Computed values

| compound | symmetry | case | method | remark | result |
|---|---|---|---|---|---|
| SnS$_{2}$ (stannic sulfide) | P$\bar{3}$m1 | 1T phase, slip plane (0001), shear direction [1$\bar{1}$00], remaining stresses relaxed to zero | r²SCAN+rVV10 | the indices depend on the axes' setting, which may be turned 180° about c from the usual one | minimum phonon frequency over q-points commensurate with a small supercell at a shear strain of 7% (excluding acoustic modes at Γ, imaginary given as negative) 1.66 THz |
| RuSi (ruthenium monosilicide) | Pm$\bar{3}$m | pure shear stress on the (001) plane in the [100] direction | r2SCAN | - | minimum phonon frequency over q-points commensurate with a small supercell at a shear strain of 10.5% (excluding acoustic modes at Γ, imaginary given as negative) 1.17 THz |
| CoAl (cobalt monoaluminide) | Pm$\bar{3}$m | pure shear stress on the (123) plane in the [$\bar{1}$$\bar{1}$1] direction | r2SCAN | - | minimum phonon frequency over q-points commensurate with a small supercell at a shear strain of 21% (excluding acoustic modes at Γ, imaginary given as negative) 3.03 THz |
| CdTe | F-43m | in compression along [111], other stresses relaxed | r2SCAN | past the first instability in r2SCAN | lowest phonon frequency at 26% compressive strain (small-supercell wavevectors, translational modes excluded, negative if imaginary) -0.21 THz |